Ca₂CuO₂Cl₂ in No. 139, (100) face, 9.5 Å slab
functional: LDA
density of states within about 0.2 eV of the Fermi level: 0.217 states/eV per atom

ZrBrCl in No. 129, (100) face, 7.0 Å slab
functional: PBE
density of states within about 0.2 eV of the Fermi level: 0.840 states/eV per atom